Simulation summary

[r2SCAN+rVV10 with HSE06 band edges] Pnma BaCO3(101) on P21/m ZrSe3(001): VBO (film − the substrate) = -0.63 eV, CBO (film − the substrate) = 4.69 eV
[r2SCAN+rVV10 with dielectric-dependent hybrid r2SCAN band edges] AlInAs2(100) [zincblende (110)]/silver indium selenide (110) (remark: not checked against measurements): VBO (film − the substrate) = 0.38 eV, CBO (film − the substrate) = 0.92 eV
[r2SCAN+rVV10 with HSE06 band edges] LiTa3O8(110)/gallium arsenate (01-12): VBO (film − the substrate) = 0.67 eV, CBO (film − the substrate) = 0.26 eV
[r2SCAN+rVV10] I-42d ZnSnAs2(110) on F-43m BeTe(110) (remark: not checked against measurements): VBO (film − the substrate) = 0.28 eV, CBO (film − the substrate) = -1.48 eV
[r2SCAN+rVV10 with HSE06 band edges] Al2Ge2O7(100)/In4Sn3O12(001): VBO (film − the substrate) = 0.93 eV, CBO (film − the substrate) = 3.81 eV
[r2SCAN+rVV10 with HSE06 band edges] zirconium silicate (110)/silver gallium telluride (110): VBO (film − the substrate) = -4.02 eV, CBO (film − the substrate) = 1.41 eV
[r2SCAN+rVV10 with HSE06 band edges] lanthanum zirconate (110)/silver indium telluride (110): VBO (film − the substrate) = -2.51 eV, CBO (film − the substrate) = 2.24 eV
[r2SCAN+rVV10 with HSE06 band edges] magnesium oxide (100)/barium tritelluride (001): VBO (film − the substrate) = -0.52 eV, CBO (film − the substrate) = 4.79 eV
[r2SCAN+rVV10 with HSE06 band edges] silver zinc tin sulfide (001)/AlInP2(001) [zincblende (100)]: VBO (film − the substrate) = -0.91 eV, CBO (film − the substrate) = -1.77 eV
[r2SCAN+rVV10 with HSE06 band edges] bismuth oxychloride (001)/rhombohedral barium titanate (11-20): VBO (film − the substrate) = -0.86 eV
[r2SCAN+rVV10] silver indium sulfide (110)/AlInP2(112) [zincblende (110)], coincidence cell 2 (remark: not checked against measurements): VBO (film − the substrate) = -0.11 eV, CBO (film − the substrate) = -1.12 eV
[hybrid DFT (HSE06)] InGaAs2(100) [zincblende (110)]/AlInAs2(112) [zincblende (110)], coincidence cell 4 (remark: not checked against measurements): VBO (film − the substrate) = 0.26 eV, CBO (film − the substrate) = -0.57 eV